DFT results

[DFT-r2SCAN] Ba2Cd(BO3)2 (C2/m, monoclinic), (0 0 1) surface plane, top layer Ba, then 2 O, from the bulk band edges: IP = 4.25 eV
[r2SCAN+U] Ba3VO5 (I4/mcm, tetragonal), (1 1 0) surface plane, top layer Ba, then Ba2O2, from the bulk band edges: CBM depth below vacuum = 2.42 eV
[r2SCAN+U] NiNb2O6 (Pbcn), (110) surface, ending in O over O and NiNb, from the bulk band edges: IP = 6.93 eV
[DFT-r2SCAN] cubic InP (F-43m, cubic), N_P-Si_In associate (remark: at or just beyond a band edge in HSE06): charge-state transition level (0/+1) referenced to the VBM = 1.10 eV
[DFT-HSE06] HfTi2Pt4Sb4 (I-42m, tetragonal), (0 0 1) surface plane, top layer half a layer of HfSb2, then 2 Pt, from the bulk band edges: CBM depth below vacuum = 3.21 eV
[DFT-r2SCAN] CoNb4S8 (P63/mmc, hexagonal), (10-11) surface plane, top layer half a layer of S, then Co, 2 S, 2 S and 4 Nb: work function φ = 5.51 eV
[r2SCAN with HSE06 band edges] cubic Sc2O3, Mo_i defect, growth conditions giving the lowest defect formation energy (remark: further charges may be stable): midgap formation energy = 3.96 eV
[DFT-HSE06] monoclinic HfO2 (P21/c), S on O's site next to Sn on Hf's site (remark: S_O–Sn_Hf(+8) has rearranged away from the named sites; the host may rearrange around S_O–Sn_Hf(+8); S_O–Sn_Hf(+8) may not be converged; a level of S_O–Sn_Hf may be missing): total magnetic moment in charge state +8 = 0 μB
[r2SCAN with HSE06 band edges] YBiO4 (P2/c, monoclinic), Dy_Y defect, μi fixed by the host's decomposition phases: midgap formation energy = 0.06 eV
[DFT-r2SCAN] Cu2MgSiSe2S2 (C2), (100) surface, ending in half a plane of Cu over SeS: specific surface energy = 0.37 J/m^2
[r2SCAN with HSE06 band edges] BaCu2GeS4 (P3121, trigonal), Sb_Ge defect: E_ZPL (electron capture, initial charge +1) = 1.21 eV, dFC (electron capture, initial charge state +1) = 0.36 eV, mean phonon energy Eph for capture of an electron by the +1 charge state = 38 meV, Huang–Rhys factor (lower bound) for electron capture in the +1 charge state = 9.4, classical electron capture barrier ΔEb (initial charge +1) = 0.50 eV, free-to-bound emission peak (radiative electron capture, initial q = +1) = 0.85 eV
[r2SCAN with HSE06 band edges] AlTaO4 (Pbcn, orthorhombic), Si_Al defect (remark: further charges may be stable): no. of unpaired electrons for defect charge +1 = 0.00, no. of unpaired electrons for defect charge 0 = 1
[r2SCAN with HSE06 band edges] TlTaS3 (Pnma, orthorhombic), V_Ta defect (remark: further charges may be stable): charge-state transition level (-1/+1) referenced to the VBM = 0.45 eV, charge-state transition level (-1/+1) under the CBM = 0.64 eV, charge-state transition level (-5/-1) referenced to the VBM = 1.07 eV, charge-state transition level (-5/-1) under the CBM = 0.02 eV
[r2SCAN with HSE06 band edges] Y6SeO12 (R-3, rhombohedral), S_O defect, Wyckoff site 18f, x = 0.04, y = 0.18, z = 0.89, chemical potentials fixed by the decomposition phases (remark: further charges may be stable): defect formation energy of the +3 charge state for EF at the valence band edge = 4.46 eV, defect formation energy of the +2 charge state for EF at the valence band edge = 4.94 eV, defect formation energy of the +1 charge state for EF at the valence band edge = 7.04 eV, defect formation energy of the 0 charge state for EF at the valence band edge = 7.97 eV
[DFT-r2SCAN] V6MnGa (Pm-3, cubic), (1 0 0) surface plane, top layer V2Ga, then V: work function φ = 4.48 eV
[DFT-HSE06] Al4Sb3As (P-43m, cubic), (2 1 0) surface plane, top layer half a layer of Al, then 2 Sb, from the bulk band edges: CBM depth below vacuum = 3.82 eV
[r2SCAN+rVV10] GeSb4Te6S (P-3m1, trigonal), (0001) surface plane, top layer Te, then Sb and Te, from the bulk band edges: CBM depth below vacuum = 4.27 eV
[DFT-HSE06] NbSe2 (R3m, rhombohedral): calculated monolayer bandgap Eg = 0.50 eV
[r2SCAN+U] Ni2O(PO4) (I41/amd, tetragonal): m(Ni) = 1.47 μB
[DFT-r2SCAN] LaTiGe3 (P63/mmc, hexagonal), (10-10) surface plane, top layer Ge, then La: shift of the outer Ge atoms toward the vacuum, relative to the slab midplane = 0.01 angstrom
[DFT-HSE06] NaDySe2 (R-3m, rhombohedral), V_Na defect (remark: further charges may be stable; 4f levels left out): charge-state transition level (-1/0) referenced to the VBM = 0.06 eV, charge-state transition level (-1/0) under the CBM = 2.56 eV
[r2SCAN+rVV10] BaSrMgAsP (Cmc21), (100) surface, ending in BaSrMgAsP over BaSrMgAsP: E − E_VBM of occupied surface states = 0.21 eV, directionally averaged tensile surface stress = -0.1 N/m
[DFT-HSE06] SnO (Pmn21, orthorhombic), Sb_Sn defect: charge-state transition level (-1/+1) referenced to the VBM = 1.76 eV, charge-state transition level (-1/+1) under the CBM = 0.32 eV
[r2SCAN+U] double perovskite Ca2CrTaO6, (0 1 0) surface plane, top layer 2 O, then Ca: site-projected magnetic moment of the outermost Cr atoms = 2.22 μB
[DFT-r2SCAN] Zr6ON (R-3, rhombohedral), (0001) surface plane, top layer half a layer of O, then 3 Zr: work function φ = 4.09 eV
[DFT-r2SCAN] CsPb(CO3)F (P-6m2, hexagonal), (10-10) surface plane, top layer PbF, then O, from the bulk band edges: IP = 6.13 eV
[r2SCAN+rVV10] Rb2CuBr3 (Pnma, orthorhombic), (1 0 0) surface plane, top layer Rb, then Br and Br: E − E_VBM of occupied surface states = 0.21 eV, directionally averaged tensile surface stress = 0.1 N/m
[r2SCAN+rVV10 with HSE06 band edges] InAl2As3 (Cc, monoclinic), Sn_In defect, growth conditions giving the lowest defect formation energy: midgap formation energy = 0.28 eV
[r2SCAN with HSE06 band edges] La2W2O9 (P-1, triclinic), H_i defect: no. of unpaired electrons for defect charge +1 = 0.00, no. of unpaired electrons for defect charge 0 = 1, no. of unpaired electrons for defect charge -1 = 0.00
[DFT-r2SCAN] SrAgxCu1−xSF (x = 0.233) (P4/nmm, tetragonal), configurationally random alloy: V/N = 17.4 Å³/atom
[r2SCAN+rVV10] TaSe (R-3m, rhombohedral): NN Ta–Se separation = 2.58 angstrom
[r2SCAN with HSE06 band edges] GaAl3N4 (Pm, monoclinic), N_Ga defect, growth conditions giving the lowest defect formation energy: defect formation energy of the -4 charge state for EF at the valence band edge = 24.44 eV